DFT results

Task: estimate the RPBE result for the Σ73 (981)[-111] symmetric tilt grain boundary in bcc W (remark: not checked against measurements).
Answer: work of separation, W_sep 4.65 J m⁻²